## MnP-type palladium monosilicide (Pnma, No. 62)
HISS results
DOS within ~0.2 eV of E_F: 0.222 states/eV per atom
polycrystalline shear modulus in the Voigt-Reuss-Hill approximation: 69.61 GPa
Hill Young's modulus E_H: 184.2 GPa
Poisson's ratio from the Hill-averaged bulk and shear moduli: 0.323
polycrystalline P-wave velocity: 5.876 km/s
transverse sound velocity v_t of the polycrystalline aggregate: 3.003 km/s

## ordered Mg0.25Zn0.75S0.5Se0.5 (R3m, No. 160)
SevenNet-l3i5 (machine-learned potential) results
cell volume per atom: 22.6 Å^3/atom

## Bi2Mg4N (I4/mmm, No. 139)
DFT-PBEsol results
cell volume per atom: 20.2 Å^3/atom

## AlCo2 (P6_3/mmc, No. 194), at the lattice parameters of Pd2Al
DFT-r2SCAN results
DOS within ~0.2 eV of E_F: 0.719 states/eV per atom
near-E_F spin polarization: -63.70 %
largest single-site spin moment (m_max): 2.040 μB